Relaxed structures from a DFT study of an O vacancy holding one H in amorphous In-Ga-Sn-Zn oxide (In:Ga:Sn:Zn = 2:1:1:2)

They can include metastable forms and reference structures, such as a clean host or a free molecule. Learned potentials proposed many of the starting structures, and made any amorphous part.

A periodic cell (Ga10HIn20O84Sn10Zn20, charge +1), relaxed in HSE06:
145
Lattice="12.1197 0 0 0 12.1197 0 0 0 12.1197" pbc="T T T"
Zn 2.206 0.019 0.136
In 7.697 11.045 0.1
Ga 8.877 7.263 0.204
In 1.44 2.9 0.345
O 6.951 7.166 0.257
O 4.632 5.338 0.439
Zn 0.166 6.88 0.422
O 9.074 9.24 0.414
Zn 5.546 8.373 0.623
O 6.916 0.858 0.676
O 4.285 11.739 0.7
O 11.506 3.041 0.772
Zn 4.992 1.454 0.886
O 2.061 6.831 1.11
Zn 8.389 3.068 1.488
O 2.236 10.237 1.488
O 6.889 4.491 1.603
O 11.862 8.319 1.814
O 9.524 1.388 1.875
O 9.292 6.843 1.933
Ga 0.405 10.059 1.856
Ga 4.987 4.361 1.976
Zn 2.64 8.388 1.999
O 10.971 11.104 1.955
O 7.813 10.782 2.15
O 2.042 3.714 2.16
Ga 11.129 4.047 2.204
Ga 9.452 10.01 2.154
O 4.661 8.79 2.268
Zn 4.032 10.748 2.336
O 4.812 2.607 2.393
O 11.925 5.695 2.369
Zn 7.863 0.533 2.59
Zn 1.902 5.633 2.695
O 1.091 0.94 2.766
O 9.38 4.194 2.756
Zn 7.888 5.757 2.812
In 11.051 0.811 3.18
O 4.207 5.551 3.169
Sn 10.859 7.277 3.186
Sn 1.438 2.698 3.734
O 9.787 9.05 3.66
O 11.548 2.993 3.753
O 0.771 10.171 3.841
Zn 4.93 1.413 3.933
O 6.772 7.104 3.852
Sn 4.78 7.588 3.91
O 2.691 7.818 3.902
O 4.074 11.792 3.942
O 7.032 1.229 4.189
O 9.342 11.855 4.327
O 9.634 6.484 4.626
In 1.815 11.92 4.613
O 1.788 4.542 4.651
In 9.756 4.348 4.828
O 7.543 4.622 4.805
O 12.015 7.624 4.83
Zn 8.344 8.093 4.769
In 3.847 4.55 5.042
O 11.824 0.289 5.096
O 2.333 1.763 5.212
In 10.714 10.483 5.198
O 4.902 2.821 5.305
Zn 6.851 2.936 5.347
Sn 1.473 8.823 5.269
O 4.905 8.92 5.42
O 4.802 6.312 5.56
Zn 4.719 10.834 5.598
Sn 8.075 0.306 5.747
Ga 6.668 6.022 5.665
O 2.609 10.458 5.995
O 9.543 2.832 6.204
O 11.29 5.098 6.226
O 9.51 9.075 6.28
O 6.869 10.922 6.336
Zn 11.04 1.459 6.418
In 10.746 7.259 6.51
O 7.483 7.428 6.491
O 0.059 9.812 6.46
In 1.122 4.46 6.674
O 2.075 7.524 6.71
Zn 4.023 7.807 6.72
O 6.983 1.573 6.839
Zn 4.087 2.053 6.958
O 9.654 0.095 7.094
O 3.233 4.291 7.063
O 4.399 0.081 7.178
O 6.355 5.077 7.312
O 12.104 2.726 7.517
In 7.837 9.316 7.489
In 10.325 4.057 7.824
O 9.68 6.237 8.051
In 2.86 11.091 8.129
Zn 7.166 2.844 8.333
O 11.76 7.922 8.317
Ga 0.048 10.043 8.263
In 6.219 12.074 8.295
Sn 4.62 5.038 8.428
O 0.898 11.928 8.426
H 2.593 2.855 8.477
O 5.217 3.029 8.472
O 1.028 5.473 8.492
In 7.69 6.163 8.535
O 4.127 7.036 8.456
Ga 1.453 7.377 8.496
O 2.754 1.925 8.691
O 1.746 9.387 8.811
O 7.822 10.831 8.926
O 8.507 4.05 8.97
O 7.338 8.122 9.132
O 4.792 10.179 9.064
Sn 9.401 12.073 9.148
O 10.651 10.382 9.244
Sn 0.621 1.601 9.343
O 7.833 1.248 9.367
Zn 10.856 6.709 9.579
O 10.725 1.38 9.715
In 5.387 8.175 9.73
Ga 0.775 4.298 9.919
O 10.987 4.618 9.874
O 5.992 5.863 9.899
O 3.426 4.562 9.982
O 5.33 0.652 10.153
In 4.276 2.587 10.302
O 1.533 7.274 10.423
Ga 9.383 4.117 10.63
O 2.76 11.15 10.609
Sn 4.699 11.094 10.938
In 2.035 9.209 10.965
Zn 7.284 1.81 11.114
In 10.623 9.675 11.202
O 6.061 3.299 11.301
O 9.464 11.688 11.287
O 8.526 5.549 11.369
O 10.616 7.436 11.355
O 4.011 8.181 11.351
In 2.994 6.073 11.454
O 6.147 9.898 11.549
O 0.625 1.027 11.594
O 1.212 4.825 11.623
O 8.992 2.748 11.735
Sn 6.501 5.24 11.756
O 0.357 9.97 11.916
In 10.598 1.298 12.003
O 3.241 1.942 11.975

A periodic cell (Ga10HIn20O84Sn10Zn20, charge +1), relaxed in r2SCAN:
145
Lattice="12.1197 0 0 0 12.1197 0 0 0 12.1197" pbc="T T T"
Zn 2.277 0.061 0.123
In 7.707 11.135 0.09
Ga 8.811 7.241 0.168
O 6.881 7.127 0.269
In 1.467 2.937 0.367
O 4.542 5.297 0.41
O 9.027 9.207 0.371
Zn 0.052 6.981 0.459
Zn 5.557 8.416 0.623
O 4.369 11.768 0.639
O 6.973 0.992 0.718
O 11.502 3.128 0.665
Zn 5.034 1.496 0.862
O 1.94 6.917 1.111
O 2.265 10.27 1.295
Zn 8.225 2.907 1.469
O 6.808 4.446 1.553
O 9.567 1.368 1.84
O 11.693 8.377 1.809
Ga 0.418 10.057 1.762
O 9.218 6.812 1.909
Ga 4.91 4.34 1.966
Zn 2.631 8.457 2.002
O 10.99 11.093 1.964
Ga 11.037 4.043 2.14
Ga 9.488 9.957 2.095
O 7.863 10.795 2.126
O 2.053 3.823 2.155
O 11.85 5.7 2.322
O 4.64 8.822 2.256
Zn 4.059 10.779 2.253
O 4.732 2.591 2.397
Zn 7.964 0.482 2.732
O 1.137 0.998 2.681
O 9.277 4.133 2.672
Zn 1.81 5.745 2.76
Zn 7.801 5.718 2.764
In 11.067 0.81 3.182
O 4.239 5.573 3.167
Sn 10.779 7.254 3.194
Sn 1.43 2.745 3.707
O 11.518 2.995 3.678
O 9.716 9.051 3.676
O 1.005 10.086 3.654
O 6.775 7.124 3.85
Zn 5.02 1.404 3.923
Sn 4.779 7.586 3.892
O 2.673 7.719 3.853
O 4.07 11.819 3.864
O 7.064 1.341 4.196
O 9.353 11.968 4.324
In 1.881 11.9 4.472
O 1.733 4.6 4.631
O 9.579 6.433 4.64
In 9.645 4.24 4.745
O 7.452 4.63 4.738
O 12.009 7.543 4.81
Zn 8.3 8.085 4.808
O 11.905 0.105 4.994
In 3.811 4.586 5.028
Sn 1.455 8.821 5.21
In 10.553 10.464 5.223
O 2.169 1.781 5.28
O 4.774 2.794 5.304
Zn 6.707 3.003 5.397
O 4.928 8.969 5.383
O 4.797 6.336 5.596
Zn 4.623 10.854 5.575
Ga 6.659 6.026 5.674
Sn 8.29 0.651 5.834
O 9.306 2.63 6.03
O 2.577 10.487 5.959
O 11.161 4.888 6.188
O 9.514 8.978 6.314
O 0.015 9.793 6.357
O 7.148 11.075 6.394
In 10.725 7.125 6.501
In 1.053 4.383 6.639
O 7.46 7.413 6.553
Zn 11.7 0.847 6.73
O 2.118 7.558 6.653
Zn 4.057 7.901 6.719
O 6.896 1.66 6.866
Zn 3.856 2.05 6.974
O 3.174 4.293 7.042
O 4.441 0.067 7.05
O 9.837 0.074 7.131
O 6.399 5.019 7.314
O 12.105 2.632 7.495
In 7.893 9.377 7.554
In 10.248 3.671 7.697
O 9.772 6.121 8.109
In 2.782 11.323 8.124
Ga 12.118 9.935 8.177
O 0.636 11.995 8.195
In 6.266 12.058 8.193
O 11.805 7.907 8.263
Zn 7.064 2.895 8.355
O 5.112 3.032 8.425
Sn 4.601 5.044 8.369
O 0.968 5.498 8.424
O 4.07 7.049 8.43
Ga 1.531 7.406 8.429
In 7.755 6.167 8.538
O 2.78 1.403 8.76
O 1.741 9.497 8.753
O 8.573 3.971 8.918
O 4.848 10.155 9.02
O 7.855 10.847 9.057
O 7.4 8.117 9.182
O 10.635 10.332 9.196
Sn 9.461 12.094 9.174
O 7.911 1.302 9.298
Sn 0.759 1.633 9.37
Zn 11.007 6.622 9.562
O 10.788 1.472 9.716
Ga 1.461 4.249 9.717
In 5.407 8.156 9.712
O 5.931 5.866 9.849
O 3.347 4.57 9.93
O 5.454 0.631 10.131
In 4.177 2.423 10.177
O 11.007 4.634 10.211
O 1.574 7.31 10.335
Ga 9.295 4.096 10.633
O 2.777 11.199 10.563
In 2.031 9.265 10.921
Sn 4.739 11.066 10.869
Zn 7.229 1.786 11.027
H 11.61 4.543 10.984
In 10.567 9.612 11.137
O 5.99 3.279 11.176
O 8.42 5.579 11.238
O 10.607 7.384 11.333
O 4.018 8.205 11.35
O 9.525 11.697 11.29
O 0.678 1.064 11.544
O 1.232 4.799 11.498
In 2.954 6.17 11.508
O 6.191 9.903 11.568
O 8.926 2.73 11.727
Sn 6.416 5.206 11.717
O 0.302 9.916 11.869
In 10.608 1.337 11.985
O 3.261 1.959 11.981

A periodic cell (Ga10HIn20O84Sn10Zn20, charge +1), relaxed in HSE06:
145
Lattice="12.1197 0 0 0 12.1197 0 0 0 12.1197" pbc="T T T"
In 7.728 11.164 0.077
Zn 2.261 0.085 0.161
Ga 8.825 7.261 0.171
O 6.909 7.138 0.282
Zn 0.116 7.41 0.282
In 1.454 2.92 0.396
O 4.554 5.319 0.425
O 9.034 9.263 0.374
Zn 5.583 8.439 0.599
O 7.01 1.002 0.661
O 4.379 11.79 0.655
Zn 5.066 1.508 0.839
O 11.517 3.134 0.752
O 1.889 6.929 1.09
O 2.227 10.287 1.311
Zn 8.281 2.968 1.444
O 6.832 4.469 1.535
O 9.572 1.38 1.821
Ga 0.42 10.033 1.836
O 9.255 6.797 1.901
O 11.712 8.357 1.924
O 10.998 11.071 1.935
Ga 4.939 4.35 1.973
Zn 2.628 8.44 2.008
Ga 9.473 9.966 2.115
O 7.863 10.821 2.106
O 2.042 3.798 2.189
Ga 11.042 4.018 2.249
O 4.629 8.786 2.242
Zn 4.082 10.748 2.232
O 4.776 2.597 2.37
O 1.131 0.979 2.624
O 11.843 5.623 2.608
Zn 7.962 0.505 2.705
Zn 1.728 5.725 2.723
O 9.279 4.118 2.764
Zn 7.827 5.724 2.764
In 11.064 0.791 3.167
O 4.234 5.543 3.184
Sn 10.776 7.22 3.245
Sn 1.418 2.693 3.712
O 11.524 2.909 3.732
O 9.692 9.034 3.675
O 1.037 10.046 3.674
O 6.747 7.084 3.828
O 4.083 11.783 3.845
Zn 4.965 1.402 3.91
Sn 4.759 7.55 3.879
O 2.66 7.702 3.859
O 7.042 1.3 4.189
O 9.36 11.934 4.301
In 1.911 11.85 4.427
O 1.692 4.517 4.691
O 9.566 6.429 4.685
O 7.454 4.612 4.81
Zn 8.269 8.085 4.799
O 11.924 0.035 4.927
In 9.611 4.261 4.858
O 11.951 7.568 4.899
In 3.761 4.576 5.046
O 2.23 1.687 5.193
Sn 1.437 8.804 5.238
In 10.544 10.434 5.22
O 4.758 2.801 5.289
Zn 6.687 2.958 5.345
O 4.92 8.938 5.351
O 4.781 6.307 5.587
Zn 4.63 10.83 5.558
Ga 6.64 6.023 5.683
Sn 8.286 0.618 5.795
O 9.317 2.508 5.949
O 2.587 10.467 5.957
O 9.493 9.01 6.322
O 10.992 4.807 6.434
O 0.026 9.843 6.371
O 7.147 11.085 6.395
O 7.408 7.454 6.501
In 10.648 7.129 6.564
O 2.116 7.553 6.643
Zn 11.84 0.674 6.697
In 0.97 4.385 6.651
Zn 4.045 7.864 6.683
O 6.932 1.667 6.856
O 4.476 0.053 7.043
Zn 3.888 2.048 6.987
O 9.857 0.08 7.103
O 3.163 4.27 7.057
O 0.138 2.512 7.361
O 6.375 5.067 7.358
In 7.866 9.383 7.537
In 10.276 3.141 7.722
In 2.833 11.299 8.114
Ga 0.031 9.869 8.191
O 0.708 11.978 8.23
In 6.294 12.114 8.184
Zn 7.101 2.967 8.306
O 9.615 6.575 8.256
O 11.879 7.902 8.263
O 5.143 3.04 8.439
Sn 4.572 5.027 8.374
O 1.019 5.481 8.416
O 3.981 7.022 8.422
Ga 1.586 7.356 8.432
In 7.676 6.24 8.565
O 2.84 1.378 8.771
O 8.698 4.004 8.81
O 1.789 9.489 8.756
O 7.88 10.876 9.03
O 7.2 8.19 9.108
O 4.745 10.188 9.057
Sn 9.471 12.113 9.125
O 10.7 10.391 9.214
O 7.932 1.34 9.269
Sn 0.822 1.637 9.316
O 10.756 1.606 9.461
Zn 10.982 6.685 9.579
Ga 1.462 4.229 9.708
In 5.269 8.174 9.677
O 3.352 4.538 9.937
O 5.881 5.885 9.862
O 5.472 0.642 10.125
In 4.192 2.427 10.182
O 11.058 4.74 10.259
O 1.598 7.29 10.352
Ga 9.335 4.174 10.551
O 2.76 11.209 10.634
In 2.092 9.26 10.881
Sn 4.731 11.114 10.886
Zn 7.267 1.847 11.001
H 11.646 4.676 11.04
In 10.546 9.693 11.132
O 5.986 3.299 11.198
O 8.391 5.602 11.178
O 9.56 11.777 11.246
O 10.539 7.478 11.32
O 4.006 8.204 11.366
O 0.595 1.079 11.475
O 1.273 4.729 11.491
In 2.929 6.126 11.541
O 6.184 9.965 11.579
O 8.982 2.806 11.677
Sn 6.415 5.233 11.711
O 0.306 9.579 11.894
In 10.603 1.414 11.988
O 3.223 1.944 11.965

A periodic cell (Ga10HIn20O84Sn10Zn20, charge +1), relaxed in r2SCAN:
145
Lattice="12.1197 0 0 0 12.1197 0 0 0 12.1197" pbc="T T T"
In 7.66 11 0.087
Zn 2.219 12.101 0.057
O 6.968 7.101 0.234
Ga 8.868 7.271 0.172
In 1.439 2.855 0.408
O 9.049 9.247 0.439
O 4.681 5.364 0.542
Zn 0.101 6.906 0.474
Zn 5.603 8.329 0.646
O 6.883 0.789 0.655
O 4.344 11.687 0.661
Zn 4.997 1.448 0.84
O 2.013 6.875 1.069
O 11.628 2.649 1.194
O 2.24 10.304 1.422
Zn 8.35 2.994 1.584
O 6.9 4.422 1.656
O 11.813 8.36 1.781
O 9.449 1.337 1.889
O 9.324 6.761 1.864
Zn 2.688 8.44 1.9
Ga 0.424 10.077 1.859
O 10.989 11.13 1.927
Ga 4.981 4.307 2.027
O 2.073 3.809 2.179
O 4.655 8.819 2.214
Ga 9.443 10.067 2.184
O 7.758 10.746 2.161
Ga 11.152 4.019 2.285
O 11.924 5.688 2.294
Zn 4.025 10.79 2.329
O 4.78 2.554 2.391
Zn 7.785 0.509 2.558
O 1.186 0.967 2.849
O 9.388 4.159 2.797
Zn 7.906 5.734 2.813
Zn 1.924 5.76 2.8
In 11.083 0.876 3.124
O 4.232 5.535 3.187
Sn 10.834 7.273 3.151
O 6.802 7.145 3.626
O 9.764 9.039 3.652
Sn 1.484 2.764 3.761
Sn 4.834 7.545 3.843
O 2.682 7.708 3.757
O 0.851 10.192 3.777
Zn 4.948 1.398 3.941
O 11.574 3.042 3.893
O 4.036 11.823 3.941
O 7.009 1.25 4.167
O 9.311 11.832 4.277
O 9.623 6.466 4.611
Zn 8.268 8.128 4.649
O 1.823 4.598 4.685
O 12.073 7.552 4.732
In 1.807 11.966 4.676
In 9.786 4.324 4.88
O 7.556 4.625 4.891
O 11.796 0.3 5.096
In 3.896 4.562 5.062
Sn 1.519 8.811 5.147
O 4.872 2.775 5.315
O 4.831 8.945 5.291
In 10.655 10.536 5.282
O 2.187 1.87 5.41
Zn 6.803 2.944 5.388
O 4.902 6.3 5.569
Zn 4.721 10.857 5.582
Sn 8.039 0.288 5.701
Ga 6.738 5.99 5.842
O 2.626 10.472 5.978
O 9.596 2.815 6.284
O 11.369 5.048 6.253
O 7.309 7.636 6.272
O 9.532 9.059 6.306
O 6.798 10.933 6.321
Zn 11.023 1.453 6.442
In 10.765 7.236 6.403
O 0.076 9.721 6.366
O 2.215 7.571 6.557
In 1.19 4.202 6.698
Zn 4.163 7.829 6.691
O 7.027 1.596 6.84
Zn 3.849 2.109 7.03
O 9.648 12.118 7.034
O 3.318 4.182 7.064
O 4.347 0.152 7.169
O 6.444 5.088 7.471
In 7.833 9.25 7.488
O 0.012 2.656 7.72
In 10.374 4.105 7.863
O 9.55 6.306 7.914
In 2.877 11.05 8.117
O 11.815 7.872 8.203
Ga 0.018 9.881 8.191
O 1.297 5.525 8.277
Ga 1.577 7.39 8.295
O 0.826 11.682 8.262
In 6.186 12.101 8.256
Zn 7.202 2.834 8.369
O 4.115 7.018 8.428
O 5.214 2.99 8.529
Sn 4.601 4.993 8.485
O 1.781 9.26 8.798
O 2.54 1.751 8.919
In 7.762 5.994 8.896
O 7.759 10.773 8.915
O 4.787 10.127 9.008
O 8.645 3.945 9.083
O 7.362 8.024 9.142
Sn 9.368 11.979 9.103
Sn 0.635 1.281 9.249
O 10.614 10.259 9.202
O 7.825 1.199 9.364
Zn 10.646 6.961 9.453
O 10.747 1.25 9.599
O 11.103 5.028 9.69
In 5.401 8.135 9.738
O 3.37 4.575 10.04
Ga 0.807 5.21 9.982
O 5.91 5.821 10.009
O 5.306 0.621 10.144
In 4.075 2.494 10.248
O 1.449 7.058 10.35
O 2.737 11.073 10.558
Ga 9.635 4.061 10.743
In 2.009 9.093 10.93
Sn 4.695 11.035 10.901
Zn 7.184 1.794 11.086
H 11.006 3.292 11.121
O 8.551 5.536 11.223
In 10.606 9.726 11.234
O 10.584 7.487 11.314
O 3.947 8.119 11.332
O 9.457 11.678 11.265
O 0.629 1.109 11.361
O 5.883 3.21 11.385
O 6.144 9.784 11.478
In 3.072 6.037 11.561
O 1.19 4.725 11.666
O 8.781 2.755 11.812
Sn 6.523 5.119 11.813
In 10.496 1.399 11.922
O 0.384 9.96 11.866
O 3.19 1.846 12.047

A periodic cell (Ga10HIn20O84Sn10Zn20, charge +1), relaxed in HSE06:
145
Lattice="12.1197 0 0 0 12.1197 0 0 0 12.1197" pbc="T T T"
In 7.67 10.994 0.128
Zn 2.25 12.088 0.075
O 6.978 7.111 0.219
Ga 8.864 7.279 0.182
Zn 0.151 7.48 0.216
In 1.44 2.803 0.441
O 4.686 5.375 0.543
O 9.075 9.275 0.472
Zn 5.6 8.327 0.638
O 6.886 0.772 0.653
O 4.334 11.67 0.664
Zn 4.997 1.444 0.834
O 1.935 6.895 1.004
O 11.606 2.726 1.146
O 2.153 10.327 1.392
Zn 8.381 3.015 1.585
O 6.903 4.435 1.645
O 9.477 1.334 1.899
O 9.353 6.762 1.863
Zn 2.65 8.423 1.88
O 11.83 8.399 1.902
O 11.011 11.122 1.941
Ga 4.992 4.319 2.026
Ga 0.433 10.098 2.043
O 2.039 3.774 2.208
O 4.603 8.804 2.186
Ga 9.461 10.055 2.211
O 7.783 10.753 2.188
Ga 11.157 4.015 2.329
Zn 3.982 10.776 2.328
O 4.797 2.565 2.375
Zn 7.807 0.514 2.561
O 11.931 5.64 2.558
Zn 1.827 5.747 2.729
O 9.388 4.156 2.825
Zn 7.912 5.738 2.803
O 1.151 0.959 2.879
In 11.07 0.859 3.169
O 4.203 5.53 3.178
Sn 10.842 7.247 3.18
O 6.76 7.167 3.53
O 9.746 9.027 3.678
Sn 1.451 2.744 3.79
Sn 4.802 7.526 3.814
O 2.655 7.721 3.752
O 0.935 10.219 3.847
Zn 4.93 1.409 3.928
O 11.548 2.977 3.911
O 4.03 11.822 3.937
O 7.01 1.248 4.166
O 9.315 11.832 4.306
O 9.606 6.469 4.62
Zn 8.214 8.121 4.551
O 1.809 4.537 4.734
In 1.813 11.975 4.736
O 12.034 7.619 4.78
In 9.782 4.343 4.897
O 7.552 4.639 4.894
O 11.788 0.294 5.132
In 3.871 4.568 5.053
Sn 1.52 8.802 5.182
O 4.869 2.796 5.295
O 4.814 8.918 5.254
O 2.199 1.845 5.406
Zn 6.8 2.947 5.366
In 10.62 10.568 5.387
O 4.917 6.282 5.534
Zn 4.729 10.834 5.553
Sn 8.011 0.28 5.692
Ga 6.742 5.995 5.853
O 2.658 10.461 6.001
O 7.315 7.662 6.196
O 9.592 2.854 6.305
O 11.368 5.055 6.266
O 6.779 10.93 6.292
Zn 11.005 1.485 6.448
In 10.721 7.243 6.4
O 9.559 9.079 6.385
O 0.11 9.784 6.381
O 2.209 7.537 6.553
In 1.195 4.188 6.728
Zn 4.156 7.798 6.66
O 7.03 1.59 6.832
O 9.619 0.012 7.023
Zn 3.899 2.133 7.034
O 3.339 4.2 7.067
O 4.356 0.164 7.202
O 6.466 5.108 7.476
In 7.808 9.25 7.451
O 0.007 2.659 7.742
In 10.387 4.128 7.873
O 9.533 6.299 7.902
In 2.906 11.033 8.105
O 11.806 7.885 8.184
Ga 0.04 9.889 8.201
In 6.189 0.002 8.261
O 1.281 5.497 8.298
Ga 1.529 7.354 8.27
O 0.884 11.671 8.323
Zn 7.222 2.83 8.362
O 4.178 7.01 8.397
O 5.232 2.991 8.525
Sn 4.638 4.998 8.471
O 1.813 9.227 8.742
In 7.774 5.99 8.916
O 7.756 10.788 8.862
O 2.509 1.817 8.975
O 4.779 10.116 9.039
O 8.658 3.947 9.077
O 7.349 8.023 9.087
Sn 9.358 11.985 9.084
O 10.628 10.3 9.188
Sn 0.642 1.273 9.278
O 7.831 1.198 9.37
Zn 10.621 6.986 9.424
O 10.767 1.198 9.591
O 11.077 5.066 9.72
In 5.414 8.121 9.718
O 3.471 4.599 10.031
Ga 0.771 5.197 10.005
O 5.952 5.825 10.007
O 5.305 0.628 10.142
In 4.077 2.527 10.253
O 1.428 7.023 10.344
O 2.757 11.058 10.571
Ga 9.628 4.052 10.737
In 2.132 9.065 10.813
Sn 4.716 11.052 10.904
H 11.01 3.218 10.989
Zn 7.192 1.798 11.099
O 8.541 5.509 11.241
O 10.467 7.56 11.246
In 10.569 9.779 11.199
O 3.974 8.074 11.3
O 9.447 11.681 11.263
O 0.612 1.051 11.394
O 5.896 3.219 11.386
O 6.153 9.81 11.495
O 1.325 4.585 11.577
In 3.05 5.989 11.568
O 0.371 9.488 11.745
O 8.803 2.748 11.824
Sn 6.521 5.126 11.811
In 10.505 1.41 11.926
O 3.196 1.832 12.041
